DFT results

Calculations on Sn₂TlCsTe₆ in P1, No. 1 with DFT-r2SCAN yield a heat of formation of -0.38 eV atom⁻¹.
With r²SCAN+rVV10, we obtain for CaNaC₉ in P-3m1, No. 164 a mean atomic volume of 12.1 Å³ per atom.
Calculations on Li2GeO3 in C2/c with DFT (LDA) yield a ρ of 4.60 g/cm^3. Measurements on Li2GeO3 (Cmc21) find a density of 3.5 g/cm³ (single crystal, 293 K, ultrasonic velocity).
Calculations on Li14Al2Si3 in R3m with DFT-PBE yield a ρ of 1.35 g/cm^3, a signed distance to the hull of all other phases (positive above) of 9 meV per atom, an E_coh of 2.49 eV atom⁻¹ and a total density of states (TDOS) at EF of 0.19 per eV per atom.
Calculations on Sb₂Te₃ in P4/m, No. 83 with DFT-HSE06 yield a calculated bandgap of 0.00 eV. In the lab, Sb2Te3 (rhombohedral, R-3m) shows a band gap of 0.3 eV.
Calculations on Fe₅O₇F in Cm, No. 8 with r²SCAN+U yield a max. atomic moment of 3.96 μ_B, a magnetization of 0.40 T and an energy of the lowest non-ferromagnetic order relative to the ferromagnetic state of -267 meV per magnetic atom.
Calculations on CoMnSmSi₂ in I-4m2, No. 119 (double counting: fixed, kelvin: 600) with PBEsol+DMFT at 600 K with a fixed double counting, paramagnetic (remark: 4f levels left out; 4f moments left out) yield a DMFT gap in the paramagnetic phase of 0.0 eV, a DMFT mass renormalization of 2.6, a DMFT electronic specific heat coefficient per formula unit of 39.0 mJ/(mol K²), a largest long-lived local moment along one axis in paramagnetic DMFT of 1.6 μ_B and a largest unscreened (instantaneous) local moment along one axis within DMFT of 2.41 μ_B.
With DFT-r2SCAN, we obtain for RhPtLiF₆ in P-31c, No. 163 a ρ of 6.41 g/cm^3, a signed distance to the hull of all other phases (positive above) of 157 meV per atom and an E_coh of 3.82 eV atom⁻¹.